Computed values

Calculations on (cyclopentadienyl)tris(dimethylamido)hafnium adsorbed on a full inhibitor layer of CF3COOH (bound by CF3COOH → C2O2F3* + ½ H2; 6.3 per nm²), less one molecule per cell, on clean Ru(0001) (A = 1.57 nm² per cell) with transition-state theory on r2SCAN+rVV10 (remark: not checked against measurements; the adsorbed precursor is ionized, so this holds only at about one per cell; with estimated vibrations) yield an Arrhenius desorption activation energy of the intact molecule at 250 °C of 0.82 eV, a log10 of the attempt frequency for molecular desorption in s⁻¹ at 250 °C of 19.1, a log10 of the first-order rate constant for molecular desorption in s⁻¹ at 150 °C of 9.4, a log10 of the first-order rate constant for molecular desorption in s⁻¹ at 250 °C of 11.3 and a log10 of the first-order rate constant for molecular desorption in s⁻¹ at 350 °C of 12.5.